Computed values

Calculations on ReAlSn (P4/nmm, tetragonal) with PET-OMAD-S (machine-learned potential) yield a stiffness matrix element C44 of 123.3 GPa, an isotropic Poisson ratio (VRH) of 0.235, a polycrystalline P-wave velocity of 5.177 km s⁻¹, a transverse sound velocity v_t of the polycrystalline aggregate of 3.046 km s⁻¹ and a Debye temperature from elastic wave velocities of 394.9 K.
With PET-OMAD-S+D3(BJ) (machine-learned potential), we obtain for Pb2MgI6 (P-31m, trigonal) a stiffness matrix element C44 of 7.61 GPa and an isotropic Poisson ratio (VRH) of 0.319.
With PET-OMat-S (machine-learned potential), we obtain for DyCuP2 (I-4m2) a stiffness matrix element C44 of 65.62 GPa, an isotropic Poisson ratio (VRH) of 0.248, a polycrystalline P-wave velocity of 5.172 km s⁻¹, a transverse sound velocity v_t of the polycrystalline aggregate of 2.994 km s⁻¹ and a Debye temperature from elastic wave velocities of 379.7 K.
Calculations on Sc3WRu4 (P4/mmm, tetragonal) with SevenNet-0 (machine-learned potential) yield a stiffness matrix element C44 of 38.87 GPa, an isotropic Poisson ratio (VRH) of 0.399, a polycrystalline P-wave velocity of 5.161 km s⁻¹, a transverse sound velocity v_t of the polycrystalline aggregate of 2.119 km s⁻¹ and a Debye temperature from elastic wave velocities of 282.3 K.
With SevenNet-l3i5 (machine-learned potential), we obtain for La2PTe (R-3m) a stiffness matrix element C44 of 43.61 GPa, an isotropic Poisson ratio (VRH) of 0.287, a polycrystalline P-wave velocity of 4.129 km s⁻¹, a transverse sound velocity v_t of the polycrystalline aggregate of 2.257 km s⁻¹ and a Debye temperature from elastic wave velocities of 238.5 K.
Calculations on Ga6BAs7 (R3m, rhombohedral) with PET-MAD-S 1.6 (machine-learned potential) yield a stiffness matrix element C44 of 40.47 GPa, an isotropic Poisson ratio (VRH) of 0.235, a H_V (empirical estimate) of 6.709 GPa, a polycrystalline P-wave velocity of 4.934 km s⁻¹, a transverse sound velocity v_t of the polycrystalline aggregate of 2.902 km s⁻¹ and a Debye temperature from elastic wave velocities of 344.7 K.
With PET-OMAD-S (machine-learned potential), we obtain for BaCuZnIn (R3m) a stiffness matrix element C44 of 9.15 GPa, an isotropic Poisson ratio (VRH) of 0.357, a polycrystalline P-wave velocity of 3.157 km s⁻¹, a transverse sound velocity v_t of the polycrystalline aggregate of 1.490 km s⁻¹ and a Debye temperature from elastic wave velocities of 169.7 K.
Calculations on MgHg2ZnTe4 (I-42m) with PET-OMat-S (machine-learned potential) yield a stiffness matrix element C44 of 21.48 GPa, a highest zone-center phonon frequency of the computed cell of 232.4 cm⁻¹, an isotropic Poisson ratio (VRH) of 0.316, a polycrystalline P-wave velocity of 3.036 km s⁻¹, a transverse sound velocity v_t of the polycrystalline aggregate of 1.575 km s⁻¹ and a Debye temperature from elastic wave velocities of 161.5 K.